Calculated properties

gas-phase conversion of Ga(CH₃)₂I to Ga(CH₃)I₂ via protonolysis by HI with release of CH₄ / ωB97X-D3(BJ) / reaction entropy at 298 K and 1 bar -8.8 J/(mol K) / zero-point contribution to the reaction enthalpy 11.4 kJ/mol
the gas-phase protolysis MoF6 + HN(CH3)2 → Mo(N(CH3)2)F5 + HF / ωB97X-D3(BJ) / reaction entropy at 298 K and 1 bar 2.8 J/(mol K)